Simulation summary

Formula  Space group  Case  Functional  Remark  Result
BaMnIrAs2  I-4m2  -  optB86b-vdW+SOC  not the ground state  density of electronic states g(E) within roughly 0.2 eV on either side of the Fermi level 0.600 states/eV per atom; max. atomic spin moment ms 2.737 μB; largest magnitude of the atomic orbital moment μL 0.078 μB
Pb5CdS6  P-3m1  neutral cadmium-on-lead antisite (site 3 of 3), simulation box of 36 atoms  B3LYP  -  calculated maximum gap around the Fermi energy 1.903 eV; calculated E_LUMO − E_HOMO 1.903 eV
Y3AuZn2  P4/mmm  (110) surface, 10.0 Å film  WC  -  calculated band-gap energy 0.00 eV
CsRbBr2F2  I4mm  -  r2SCAN+SOC  doubtful: it includes the strain energy of another functional's geometry  formation energy -2.01 eV atom⁻¹
LaCoAl  Pbcm  rhodium substituting for cobalt, site fraction 1/8  r2SCAN  -  a-axis length 5.688 angstrom; cell length b 7.736 angstrom; cell parameter along the c axis 5.452 angstrom; doped-site bond distance d_avg, averaged over the 11 nearest neighbours 2.926 angstrom; change in average atomic volume 1.109 %
CsInBr3  P-1  (010) surface plane, film 22.5 angstroms in thickness  MS1  -  conduction band minimum below the vacuum level 2.86 eV
SiAsS  -  neutral missing silicon atom in a sheet, simulation box of 36 atoms  HSE06  -  height difference Δz between the highest and lowest atoms 3.025 angstrom; average outward relaxation of the first-neighbor shell around the defect -0.190 angstrom; maximum atomic displacement in the host lattice 0.690 angstrom
LaPt2PdSi2  P-3m1  -  PET-OMAD-S (machine-learned potential)  -  minimum optical phonon frequency ω_min at the Γ point (imaginary modes negative) 85.61 1/cm
Ni2AgSi  P4/mmm  (110) surface, 7.7 Å film  r2SCAN  -  work function φ 4.52 eV
enargite-type copper(I) tetrathiophosphate  -  tellurium substituting for copper (site 1 of 2), site fraction 1/12  PBEsol+SOC  -  total magnetic moment per cell 0.943 μB; max. atomic spin moment ms 0.267 μB; largest magnitude of the atomic orbital moment μL 0.005 μB
La2AuIn8  P4/mmm  platinum substituting for gold, site fraction 1/4  PBEsol  -  density of electronic states g(E) within roughly 0.4 eV on either side of the Fermi level 0.442 states/eV per atom
SrTiP2O8  C2/c  silicon substituting for phosphorus, site fraction 1/8  HSE06  -  substitution energy E_sub 1.72 eV